Formula & Symmetry & Method & Result \\
\hline
Bi$_2$InPd$_9$ & P4/mmm & r2SCAN meta-GGA & ε$_2$ at 0.5 eV excluding the intraband (Drude) term 33; ε$_2$ at 0.75 eV excluding the intraband (Drude) term 37; ε$_2$ at 1 eV excluding the intraband (Drude) term 49; ε$_2$ at 1.25 eV excluding the intraband (Drude) term 44; ε$_2$ at 1.5 eV excluding the intraband (Drude) term 45; ε$_2$ at 2 eV excluding the intraband (Drude) term 34 \\
Ni$_3$Sr$_8$N$_8$ & C2/m & r2SCAN meta-GGA & volume per atom 18.6 Å3/atom \\
Pt$_2$LaSb$_2$ & P4/nmm & r2SCAN meta-GGA & average QTAIM charge of La 1.65 e; average QTAIM charge of Pt -1.13 e; average QTAIM charge of Sb 0.30 e \\
Nb12Ga3Ge & Pmmm & r2SCAN meta-GGA & Nb 4d projected DOS at the Fermi level (states/eV per Nb atom) 1.75; Ga 4s projected DOS at the Fermi level (states/eV per Ga atom) 0.046; Ga 4p projected DOS at the Fermi level (states/eV per Ga atom) 0.51; Ge 4s projected DOS at the Fermi level (states/eV per Ge atom) 0.049; Ge 4p projected DOS at the Fermi level (states/eV per Ge atom) 0.39 \\
PdK$_2$P$_2$ & Cmcm & r2SCAN+rVV10 & hole effective mass along c 0.26 m_0; hole effective mass along b 17 m_0 \\
Sb$_3$Se$_4$ & C2/m & r2SCAN+rVV10 & shear elastic modulus 12.5 GPa; E 33.2 GPa; Poisson's coefficient ν 0.32; density 5.85 g/cm^3; B 27.4 GPa; Ranganathan–Ostoja-Starzewski anisotropy index 6.8 \\
V12MoSi3 & Pmmm & r2SCAN meta-GGA & worst-axis resistivity scaling figure of merit ρ$_0$ × λ 20.7 ×10⁻¹⁶ Ω m² \\
ZrK$_2$I$_6$ & R-3 & r2SCAN+rVV10 & volume per atom 41.0 Å3/atom \\
CrCa$_6$N$_5$ & P6$_3$/mcm & r2SCAN meta-GGA & Cr quadrupolar coupling constant C$_Q$ (absolute value) 27.6 MHz; frequency of the uppermost Cr NQR line 15.8 MHz \\
Al$_2$Os$_2$LaB & P4/mmm & r2SCAN meta-GGA & B$_0$ 156 GPa \\
CuFeP2O7 & P1 & r2SCAN+U & effective electron mass at 36° to the ab-plane normal 2.6 m_0; electron effective mass along a direction 34° from [100] 17 m_0 \\
LuKPo$_2$ & R-3m & r2SCAN+rVV10 & computed smallest valence-to-conduction band separation at the same k-point 2.03 eV; computed SOC-corrected band gap 0.58 eV \\